ordered Sn0.25Ge0.125Si0.625 (Pm) was studied in PBE (remark: doubtful: it includes the strain energy of another functional's geometry), where its formation energy equals 0.15 eV/atom.
LiCSe2 (P21/c) was studied in LAK (remark: doubtful: it includes the strain energy of another functional's geometry), where its formation energy equals -0.16 eV/atom.
GeBiSbSe4 (I-4m2) was studied in PBE, where its formation energy equals -0.17 eV/atom.
Within PBE, Co2Al3 (R-3m) (remark: doubtful: it includes the strain energy of another functional's geometry) is found to have a formation energy of -0.19 eV/atom.
Within LAK, InTaO2S2 (Cmmm) (remark: doubtful: it includes the strain energy of another functional's geometry) is found to have a formation energy of -1.72 eV/atom.
Within PBE, LiLaW2O8 (I-4) (remark: doubtful: it includes the strain energy of another functional's geometry) is found to have a formation energy of -2.51 eV/atom.
Within r2SCAN, SnTe2O6 (Pa-3) is found to have a formation energy of -1.37 eV/atom.
Hf2ZrGeSe8 (R3m) was studied in PBE, where its formation energy equals -0.78 eV/atom.
As measured, MnS (Fm-3m) has a formation enthalpy of -1.11 eV/atom (α, 298 K). alabandite (MnS) was studied in PBEsol (remark: not the ground state), where its formation energy equals -0.47 eV/atom.
Within rVV10, InAlSeTe2 (R3m) is found to have a formation energy of -0.33 eV/atom.
Within r2SCAN, Al2AsP (P-4m2) is found to have a formation energy of -0.68 eV/atom.
Y3InAlN5 (Cm) was studied in WC (remark: doubtful: it includes the strain energy of another functional's geometry), where its formation energy equals -1.21 eV/atom.
Within LAK, WMo3STe7 (Pm) (remark: doubtful: it includes the strain energy of another functional's geometry) is found to have a formation energy of -0.19 eV/atom.
Within MACE-MPA-0 (machine-learned potential), oP10-FeB4 is found to have a formation energy of -0.20 eV/atom.
Within PBE, Hf3Co3Ge2Si (P-62m) (remark: doubtful: it includes the strain energy of another functional's geometry) is found to have a formation energy of -0.67 eV/atom.
Sn2S2SeTe (P3m1) was studied in PBE (remark: doubtful: it includes the strain energy of another functional's geometry), where its formation energy equals -0.01 eV/atom.
Within PBEsol, GeSe2O6 (P21/c) (remark: doubtful: it includes the strain energy of another functional's geometry) is found to have a formation energy of -1.08 eV/atom.
TaNb3As2P2 (Pmm2) was studied in PBE (remark: doubtful: it includes the strain energy of another functional's geometry), where its formation energy equals -0.81 eV/atom.
Within r2SCAN, WAsI (P-6m2) (remark: doubtful: it includes the strain energy of another functional's geometry) is found to have a formation energy of 0.47 eV/atom.
Within PBE, GeSc2Se2Te2 (Imm2) is found to have a formation energy of -0.97 eV/atom.
Within PET-OMat-S (machine-learned potential), Y2Sc2AlN5 (R3m) is found to have a formation energy of -1.63 eV/atom.
Within PBEsol, ordered MgSe0.75Te0.25 (P3m1) is found to have a formation energy of -1.10 eV/atom.
Ge2Sb2O5 (P-3m1) was studied in LDA (remark: doubtful: it includes the strain energy of another functional's geometry), where its formation energy equals -0.99 eV/atom.
NiAs-type CuSn (P63/mmc) was studied in revPBE (remark: doubtful: it includes the strain energy of another functional's geometry), where its formation energy equals 0.02 eV/atom.
MgCdPb2O4 (Pm) was studied in PBE, where its formation energy equals -1.40 eV/atom.
Within PBEsol, NiFeCr4S8 (F-43m) (remark: not the ground state) is found to have a formation energy of -0.62 eV/atom.
Within revPBE, ordered Ta0.5Nb0.5Al2 (P2) (remark: doubtful: it includes the strain energy of another functional's geometry) is found to have a formation energy of -0.17 eV/atom.
When GaAs (F-43m) is measured, the formation enthalpy is -71 kJ/mol, or -0.368 eV/atom (298 K). wurtzite GaAs was studied in PBE, where its formation energy equals -0.34 eV/atom.
Within r2SCAN, TiIr2NiSi4 (Pm) (remark: doubtful: it includes the strain energy of another functional's geometry) is found to have a formation energy of -0.41 eV/atom.
Zn2SnGeO6 (R3) was studied in AM05, where its formation energy equals -1.51 eV/atom.
MnCoNi2 (F-43m) was studied in SevenNet-l3i5 (machine-learned potential), where its formation energy equals 0.03 eV/atom.
Within PET-OMat-S (machine-learned potential), Ge4SSeTe2 (C2/m) is found to have a formation energy of -0.12 eV/atom.